{"formula": "ordered Mg0.25Cd0.75S", "sg": "#215", "xc": "DFT-r2SCAN", "highest zone-center phonon frequency of the computed cell [cm-1]": 330.5, "alloy formation enthalpy from the F-43m parent compounds MgS and CdS [meV atom⁻¹]": 0.711}
{"formula": "Ca2H3Cl", "sg": "#164", "xc": "r2SCAN+D3(BJ)", "highest zone-center phonon frequency of the computed cell [cm-1]": 1193}
{"formula": "ordered KBaAs0.5P0.5", "sg": "#115", "xc": "r2SCAN+D3(BJ)", "highest zone-center phonon frequency of the computed cell [cm-1]": 196.3}
{"formula": "ZnAsP", "sg": "#5", "xc": "DFT-HSE06", "highest zone-center phonon frequency of the computed cell [cm-1]": 395.0}
{"formula": "corundum-type Ti2O3", "xc": "PET-OMat-S (machine-learned potential)", "highest zone-center phonon frequency of the computed cell [cm-1]": 490.4}
{"formula": "GaAlBSb3", "sg": "#44", "xc": "DFT-PBEsol", "highest zone-center phonon frequency of the computed cell [cm-1]": 497.7}
{"formula": "Rb2InBr5", "sg": "#123", "xc": "optB88-vdW", "highest zone-center phonon frequency of the computed cell [cm-1]": 189.0}
{"formula": "ordered ZnBr1.75Cl0.25", "sg": "#42", "xc": "r2SCAN+D3(BJ)", "highest zone-center phonon frequency of the computed cell [cm-1]": 271.6, "alloy formation enthalpy from the P42/nmc parent compounds ZnCl2 and ZnBr2 [meV atom⁻¹]": 1.733}
{"formula": "NiAl2S4", "sg": "#12", "case": "keeping the NiGa2S4 lattice", "xc": "r2SCAN+rVV10", "highest zone-center phonon frequency of the computed cell [cm-1]": 584.7, "maximum site-projected spin moment [μ_B]": 1.437}
{"formula": "Ga2SnS", "sg": "#122", "xc": "DFT-HSE06", "highest zone-center phonon frequency of the computed cell [cm-1]": 258.7}
{"formula": "ZnTe", "xc": "DFT-PBEsol", "highest zone-center phonon frequency of the computed cell [cm-1]": 181.1}
{"formula": "YLuNi2Sb2", "sg": "#115", "xc": "DFT-r2SCAN", "highest zone-center phonon frequency of the computed cell [cm-1]": 211.8, "alloy formation enthalpy from the F-43m parent compounds YNiSb and LuNiSb [meV atom⁻¹]": 3.234}
{"formula": "Ag2AuIn", "sg": "#123", "xc": "SevenNet-0 (machine-learned potential)", "highest zone-center phonon frequency of the computed cell [cm-1]": 136.5}
{"formula": "ordered K1.5Na0.5S2O5", "sg": "#6", "xc": "DFT-r2SCAN", "highest zone-center phonon frequency of the computed cell [cm-1]": 1193}
{"formula": "Rb2TlCO3F", "sg": "P21/m", "xc": "DFT-PBEsol", "highest zone-center phonon frequency of the computed cell [cm-1]": 1438}
{"formula": "Cs2PbSb2", "sg": "#72", "xc": "DFT-HSE06", "highest zone-center phonon frequency of the computed cell [cm-1]": 151.3}
{"formula": "BaCrSO", "sg": "P21/m", "xc": "DFT-r2SCAN", "highest zone-center phonon frequency of the computed cell [cm-1]": 608.3, "maximum site-projected spin moment [μ_B]": 2.890}
{"formula": "CsCl-type ScCu", "xc": "DFT-PBEsol", "highest zone-center phonon frequency of the computed cell [cm-1]": 231.1, "Poisson's ratio (Voigt–Reuss–Hill average)": 0.299, "speed of sound (longitudinal, polycrystalline) [km/s]": 5.405, "S-wave velocity of the polycrystalline material [km/s]": 2.896, "θD from the mean sound velocity [K]": 377.6}
{"formula": "LiNbO3", "sg": "P-1", "xc": "DFT-PBEsol", "highest zone-center phonon frequency of the computed cell [cm-1]": 769.8}
{"formula": "La3TlIn", "sg": "#44", "xc": "PET-OMAD-S (machine-learned potential)", "highest zone-center phonon frequency of the computed cell [cm-1]": 137.3, "alloy formation enthalpy from the Immm parent compounds La3In2 and La3Tl2 [meV atom⁻¹]": -0.700}
{"formula": "In2Ge2O7", "sg": "#14", "xc": "DFT-PBEsol", "highest zone-center phonon frequency of the computed cell [cm-1]": 1023}
{"formula": "ordered Zn0.5Cd0.5AlAsO", "sg": "#4", "xc": "DFT-HSE06", "highest zone-center phonon frequency of the computed cell [cm-1]": 677.6, "alloy formation enthalpy from the Pca21 parent compounds ZnAlAsO and CdAlAsO [meV atom⁻¹]": -1.707}
{"formula": "SiO2", "sg": "C2", "xc": "DFT-r2SCAN", "highest zone-center phonon frequency of the computed cell [cm-1]": 1220}
{"formula": "Bi2O2Se", "sg": "#139", "xc": "PET-OMAD-S (machine-learned potential)", "highest zone-center phonon frequency of the computed cell [cm-1]": 469.4}
{"formula": "ordered Cd0.4Hg0.4Zn0.2S0.2Te0.8", "sg": "#8", "xc": "DFT-PBEsol", "highest zone-center phonon frequency of the computed cell [cm-1]": 288.0, "alloy formation enthalpy from the Cm parent compounds Cd4ZnSTe4 and Hg4ZnSTe4 [meV atom⁻¹]": 5.921}
{"formula": "AlIn3NP3", "sg": "#8", "xc": "DFT-r2SCAN", "highest zone-center phonon frequency of the computed cell [cm-1]": 660.8, "alloy formation enthalpy from the Cm parent compounds In4NP3 and Al4NP3 [meV atom⁻¹]": -34.78}
{"formula": "SrSn4SeS4", "sg": "#44", "xc": "PET-OMAD-S (machine-learned potential)", "highest zone-center phonon frequency of the computed cell [cm-1]": 232.7}
{"formula": "Co4CuAgAl4", "sg": "#6", "xc": "DFT-r2SCAN", "remark": "doubtful", "highest zone-center phonon frequency of the computed cell [cm-1]": 422.2, "alloy formation enthalpy from the R3m parent compounds Co2AgAl2 and Co2CuAl2 [meV atom⁻¹]": 6.706}
{"formula": "Ir4Sn3Pb5", "sg": "#215", "xc": "vdW-DF3-opt1", "highest zone-center phonon frequency of the computed cell [cm-1]": 152.6}
{"formula": "In2Ga2PNAs2", "sg": "Pm", "xc": "DFT-PBEsol", "highest zone-center phonon frequency of the computed cell [cm-1]": 525.1, "alloy formation enthalpy from the Pmn21 parent compounds InGaNAs and InGaPAs [meV atom⁻¹]": 25.25}
{"formula": "ordered LuScS2Br0.5Cl1.5", "sg": "#42", "xc": "r2SCAN+D3(BJ)", "highest zone-center phonon frequency of the computed cell [cm-1]": 358.6, "alloy formation enthalpy from the Pmm2 parent compounds LuScS2Br2 and LuScS2Cl2 [meV atom⁻¹]": 3.075}
{"formula": "MnTe", "sg": "#36", "case": "(100) in-plane biaxial strain of +2.4%", "xc": "SevenNet-0+D3(BJ) (machine-learned potential)", "highest zone-center phonon frequency of the computed cell [cm-1]": 182.5}